First-principles data

We ran optB88-vdW//rev-vdW-DF2 on the reaction 3 MoI4(g) + 7 SiHCl3(g) + H2(g) → Mo3Si(s) + 6 SiCl2I2(g) + 9 HCl(g) (remark: this method missed its lab check, putting depositions too far uphill) and found that its electronic reaction energy ΔE_r is 2.39 eV, its Gibbs free energy of reaction at 200 °C and 1 bar partial pressure of each gas is 0.09 eV, its Gibbs free energy of reaction at 300 °C and 1 bar partial pressure of each gas is -0.36 eV and its Gibbs free energy of reaction at 400 °C and 1 bar partial pressure of each gas is -0.81 eV.